First-principles data

1. amorphous InGaZnO_x (In/Ga/Zn molar ratio 5/1/6), O atom (bonded to 1 In and 2 Zn; 3.83 Å from the defect) at an O vacancy holding one H (charge -1; as H on metal; the missing O was bonded to 4 In; nearest metals In at 1.5 Å, In at 2.1 Å, In at 2.2 Å, In at 2.5 Å and Zn at 3.7 Å): r²SCAN (remark: not checked against measurements; a learned potential made the glass; it may ionize in a larger cell; metals trap two of the electrons, and in HSE06 such forms are almost never as stable as charge +1; without the cell's charged background, about 0.2 eV higher per unit of positive charge; with the core hole its sign may differ) O 1s binding energy shift in the initial-state approximation, relative to the O mean in the pristine film -0.15 eV, initial-state oxygen 1s core-electron binding energy minus that of the same atom without the defect -0.10 eV
2. monoclinic hafnia, interstitial H paired with a Mg-for-Hf substitution, overall spin moment 0 μB when the defect charge is +1, 1 μB when it is 0: DD-r2SCAN (remark: one charge is never the lowest (negative U); one vibration describes it poorly; the host also self-traps holes; from an extrapolated curve; such barriers missed their lab check, and real ones can be far lower) Marcus-theory energy barrier to hole capture, initial charge 0 0.32 eV
3. amorphous InGaO_x (In/Ga = 1/5), O atom (of a hydroxyl; neighbours Ga at 1.86 Å (which has 5 O), In at 2.26 Å (6 O); H at 0.982 Å; 0.98 Å from the defect) at interstitial H (charge +1; as a hydroxyl; nearest metals Ga at 2.3 Å, Ga at 2.5 Å, Ga at 2.7 Å, In at 2.9 Å and In at 3.1 Å), 1 eV smearing, energy calibration from the experimental ZnO peak position: LAK with a full core hole on r2SCAN geometries (remark: not checked against measurements; a learned potential made the glass) O K-edge XAS cross section at the maximum of the sole peak 1.05 Mb
4. GaN (10-10) surface, bare before adsorption, with 8.1 × 10¹⁴ H atoms/cm² adsorbed, 0.99 nm² surface cell: r2SCAN+rVV10 broken back-bond count per simulation cell 0
5. loss of the acetylacetonate ligand from Rh(acac)(CO)2* to give Rh(CO)2* + acac* on Rh(211) bearing 4.5 preadsorbed Si per nm², 1.78 nm² cell, acac: acetylacetonate: rev-vdW-DF2 (remark: the saddle has no imaginary mode on a rigid slab; an earlier saddle may be higher) Rh-O bond length in the transition state (breaking bond) 2.95 Å, net Bader charge of the adsorbate at the transition state -1.98 e, ZPE difference between transition state and initial state -0.02 eV
6. a-SiO2 (4.1 OH/nm²), band of the skeletal bend at Si bonded to C and three O (mixed with the symmetric Si-O stretch of O bonded to two Si; the higher in wavenumber of 2 such; one mode per cell) at the reacting site after the step O-H* + SiPh(OMe)3 → O-SiPh(OMe)2* + MeOH, cell area 1.5 nm²: rev-vdW-DF2 (remark: not checked against measurements; one small patch, and a learned potential made the glass; the product may have lower forms; less sure, as it couples to atoms that were held) out-of-plane IR intensity per cell 8.9 km/mol
7. bare GaAs(110) surface, F atom (in F3S, which has no bond to the surface; bonded to S; F-S 1.53 Å) of reacted SF6 (split into F3S (with no bond to the surface) and 3 × F (on Ga)), adsorbate coverage of 0.74 per nm²: r2SCAN on r2SCAN+rVV10 geometries (remark: other products may be lower) ground-state Bader charge of F -0.66 e
8. the aqueous cleavage of the Si-Ge bond of SiH(OH)2-GeH3 (a cluster model of SiGe) by HF with H3O⁺, 3 further explicit waters, etchant at 1 mol/L, its parts already together, associative path: r2SCAN-D4/SMD//B3LYP-D4 (remark: this method missed its lab check; in ωB97M-V/SMD it lies below a neighboring minimum, so is no barrier from that side) TS3 Gibbs energy vs. free reactants (2 H transfers, 25 °C) 42.8 kJ/mol
9. β-Si3N4(0001) bearing 6.0 NH2 groups and 6.0 NH groups per nm², reaction N-H* + HfCl4 → N-HfCl3* + HCl (first ligand exchange), 1.50 nm² surface cell: transition-state theory on HSE06-D3(BJ)//r2SCAN+rVV10 (remark: r2SCAN+rVV10 missed its lab check on barriers; a higher saddle may lie on the way; a lower path may exist; the products lie above the transition state) common logarithm of the rate constant in s⁻¹ for the adsorbed reactant to cross the barrier at 100 °C 2.4, common logarithm of the rate constant in s⁻¹ for the adsorbed reactant to cross the barrier at 200 °C 4.6, common logarithm of the rate constant in s⁻¹ for the adsorbed reactant to cross the barrier at 300 °C 6.1, common logarithm of the rate constant in s⁻¹ for the adsorbed reactant to cross the barrier at 400 °C 7.1
10. amorphous InGaZnO_x (In/Ga/Zn molar ratio 1/3/6), O atom (bonded to 2 Ga and 1 Zn; 2.96 Å from the defect) at an O vacancy with one H 3.7 Å away (charge -1; as H on metal; the missing O was bonded to 1 Ga and 3 Zn; the metals nearest to the vacant site are Ga at 1.3 Å, Ga at 1.7 Å, Zn at 2.3 Å, Zn at 3.3 Å and Zn at 3.4 Å): r²SCAN (remark: not checked against measurements; a learned potential made the glass; metals trap two of the electrons, and in HSE06 such forms are almost never as stable as charge +1; without the cell's charged background, about 0.2 eV higher per unit of positive charge; with the core hole its sign may differ) O 1s binding energy shift in the initial-state approximation, relative to the O mean in the pristine film -0.39 eV, initial-state oxygen 1s core-electron binding energy minus that of the same atom without the defect -0.30 eV
11. single chromium adatom at the B-type step edge, with its triangular microfacet, on silver (111): GGA-PBEsol (remark: the same calculation in r2SCAN+rVV10 missed its lab check on barriers) hopping activation energy on the upper side of the step, on the terrace 0.039 eV, step-edge diffusion barrier (hopping along the step's foot) 0.277 eV, energy barrier for an adatom at the upper step edge to hop down to the lower terrace 0.470 eV, ESB for a descending hop (descent transition state relative to terrace transition state) 0.436 eV, exchange barrier for interlayer transport down the step, measured from the upper-edge site 0.160 eV, Ehrlich–Schwoebel barrier for exchange (step-descent saddle energy minus terrace saddle energy) 0.125 eV
12. a 4-atom Fe cluster on TiN(111), with a full layer of O in the places of the next N, unreacted with the surface: RPBE (remark: the same calculation in r2SCAN+rVV10 missed its lab check; an idealized termination) relative energy of the upright or heaped isomer with respect to the flat-lying isomer -0.12 eV
13. rhodium silicide in No. 62, migration of the Si vacancy, self-diffusion, cell setting with b < a < c, chemical potentials bounded by the elemental phases or spontaneous vacancy formation, competing compounds not considered: r²SCAN (remark: this method missed its lab check; a lower path may be missing; diffusion in real samples may be far faster) diffusion activation energy at the equilibrium vacancy concentration under Rh-rich conditions 2.58 eV, diffusion activation energy at the equilibrium vacancy concentration under Si-rich conditions 4.27 eV
14. bare rutile SnO2(110), reaction Sn(Me2amd)2* + H(Me2amd)(g) → Sn(Me2amd)3* + H* (on O) (Me2amd = N,N'-dimethylacetamidinate) at a top Sn atom (originally bonded to 5 O), 1.29 nm² cell: HSE06-D3(BJ)//r2SCAN+rVV10 (remark: not checked against measurements; a state may be metastable; sensitive to the slab's thickness) ΔE_uptake of the ligand 0.12 eV
15. purple gold in No. 225, freestanding nanowire (growth direction [100], diameter 0.48 nm), 6 atoms per unit cell, composition Al4Au2: RPBE on rescaled r2SCAN geometries (remark: this method missed its lab check on elements' work functions) work function 3.96 eV
16. diamond cubic Si in Fd-3m, Au on Si's site next to Sn on Si's site, charge 0, spin 1/2, about Cs symmetry, nucleus: Sn with 3 Si at 2.54 to 2.55 Å and 1 Au at 2.67 Å, part of the defect, 3.83 Å from the atom with the most spin: DD-PBE0 on HSE06 geometries Voronoi spin population of the atom 0.007 electrons
17. 4H-silicon carbide, B-for-Si substitution paired with an Al-for-Si substitution, 4H polytype, charge -1, spin 1/2, on the hexagonal site of Si and the quasi-cubic site of Si, about Cs symmetry, nucleus: B with 3 C at 1.60 to 1.66 Å, part of the defect, 2.5 Å from the atom with the most spin: HSE (remark: in a test radical the isotropic part was over 25% off the all-electron value) A(¹¹B) principal value (smallest in magnitude) 0.14 MHz, middle ¹¹B hyperfine tensor eigenvalue (ordered by magnitude) -2.10 MHz, ¹¹B hyperfine tensor eigenvalue of largest magnitude -2.17 MHz, core spin-polarisation contribution to the ¹¹B Fermi contact term 1.44 MHz
18. BH2 adsorbed at Ir(111) with 2.5 nm⁻² of pre-adsorbed Me-amd, 1.61 nm² cell, Me-amd: N,N'-dimethylacetamidinate: rev-vdW-DF2 shortest B-Ir distance (adsorbate B, surface Ir) 2.05 Å, shortest H-Ir distance (adsorbate H, surface Ir) 1.80 Å, maximum B–H bond distance in the adsorbate 1.35 Å
19. Al(CH3CH(CH2)CH3)Cp* → Al(CH3CH(CH2)CH3)* + Cp* on Al/Ru-terminated RuAl(110) (* = adsorbed): harmonic transition-state theory on rev-vdW-DF2 (remark: this method missed its lab check on barriers) common logarithm of the rate constant of the back reaction in s⁻¹ per site, at 300 °C and unit coverages 8.1
20. β-gallium(III) oxide in No. 12, O vacancy defect paired with a Be-for-Ga substitution, CN(Ga site) = 6 O at 2.00 Å on average, CN(O site) = 3 Ga at 1.87 Å on average, total moment 1 μ_B in the 0 charge state and 0 μ_B in the -1 charge state, using the metastable structure of the 0 charge state: HISS (remark: one charge is never the lowest (negative U); such values missed their lab check) emission bandwidth at 0 K for electron capture by a center of charge 0 0.58 eV
21. Ru(CO)4 adsorbed on Ru(0001) with an O precoverage of 10.1 nm⁻², surface cell area 1.59 nm²: rev-vdW-DF2 (remark: a ligand is bound by another atom than usual) net Bader charge of the adsorbate -0.41 e, ΔΦ_ads -0.19 eV, top harmonic vibrational frequency of the adsorbed species 2050 cm⁻¹
22. HZO in No. 7, Sr-for-Hf substitution paired with a F-for-O substitution, polar orthorhombic phase, Hf and Zr in alternate (001) planes, charge 0, spin 1/2, on the O site with 2 Hf and 1 Zr at a mean 2.11 Å, about C1 symmetry, nucleus: F with 1 Zr at 2.15 Å, 1 Hf at 2.17 Å, 1 Sr at 2.25 Å and 1 O at 2.35 Å, part of the defect, 5.23 Å from the atom with the most spin: r2SCAN on HSE06 geometries (remark: this charge is never the stable one; the defect's images may have set the spin's place) Voronoi spin population of the atom 0.001 electrons
23. surface-hydroxylated m-ZrO2(001) (7.5 OH_br/nm²), Hf atom (in C6H17HfN2O; bonded to 2 N and O, and to 3 O of the surface) of the adsorbed product of the step O-Hf(NEtMe)3* + H2O → O-Hf(NEtMe)2(OH)* + HNEtMe (earlier: Hf(NEtMe)4 binds at O-H and loses NEtMe as HNEtMe), adsorbate coverage of 0.93 per nm²: PBEsol ΔSCF on r2SCAN+rVV10 geometries (remark: its lab check passed, but had no case like this; its calibration, in a metal, may not carry over; the product may have lower forms; less sure for a transition metal in a compound) Hf 4f7/2 binding energy (referenced to the vacuum level of the adsorbate-free surface, calibrated to one measured line) 20.32 eV
24. hydroxylated bixbyite In2O3(111) surface with 3.4 bridging OH groups per nm², N atom (in C8H24N4Ta; bonded to 2 C and Ta) of the adsorbed product of the step O-H* + Ta(NMe2)5 → O-Ta(NMe2)4* + HNMe2, adsorbate coverage of 0.56 per nm²: HSE06 ΔSCF on r2SCAN+rVV10 geometries (remark: its lab check passed, but had no case like this; the product may have lower forms) N 1s binding energy (referenced to the vacuum level of the adsorbate-free surface, calibrated to one measured line) 403.11 eV